DFT results

At the PBEsol level, a Mo interstitial in cubic boron nitride (in the lowest form on its migration path) (remark: a rival form or path lies close; not checked against measurements) shows a relaxation volume for q = +2, EF at the VBM of 24.1 Å³ and a relaxation volume ΔV_rel of the +2 charge state, Fermi energy at the conduction band edge of 25.0 Å³.

According to r2SCAN, a Mo-on-Zr substitution in monoclinic zirconium dioxide (P21/c) (in its lowest form at each charge) (remark: not checked against measurements) has a lowest principal elastic dipole moment at charge +2 and EF = Ev (positive sign: defect expands the lattice) of -12.5 eV, a P2 (principal elastic dipole components ordered P1 ≤ P2 ≤ P3, positive = expansive), q = +2, EF = E_VBM of -5.4 eV and a maximum eigenvalue of the elastic dipole tensor Pij for q = +2 and EF = E_VBM (positive = expansive) of -1.3 eV.

According to ωB97M-V//r2SCAN+rVV10, pyridine adsorbed on Si(111), with one F on each top Si atom (coverage 0.87 per nm², intact) (remark: not checked against measurements; an idealized termination) has an adsorption energy (negative if bound) of -0.44 eV.

At the r2SCAN level, beryllium telluride (BeTe) (F-43m) (in tension along [100], other stresses relaxed) shows a d(Be–Te) of the most stretched bond at tensile strain ε = 12.5% of 2.519 Å, a d(Be–Te) of the most stretched bond at tensile strain ε = 15% of 2.537 Å, a d(Be–Te) of the most stretched bond at tensile strain ε = 17.5% of 2.556 Å, a d(Be–Te) of the most stretched bond at tensile strain ε = 20% of 2.576 Å, a d(Be–Te) of the most stretched bond at tensile strain ε = 22.5% of 2.598 Å and a d(Be–Te) of the most stretched bond at tensile strain ε = 25% of 2.620 Å.